gaseous SiMe3(NC4H8), name: trimethyl(pyrrolidino)silane / ωB97M-V//ωB97X-D3(BJ) / N 2p share of the orbital emptied by vertical ionization 68 % / H 1s share of the orbital emptied by vertical ionization 15 % / C 2p share of the orbital emptied by vertical ionization 12 % / root-mean-square radius of the orbital emptied by vertical ionization 1.6 Å
gas-phase reaction Al(N(CH3)2)(CH3)2 → Al(CH3)2 + N(CH3)2 / r²SCAN-D4//PBE0-D3(BJ) (remark: not checked against measurements) / reaction enthalpy at 298 K 369.1 kJ/mol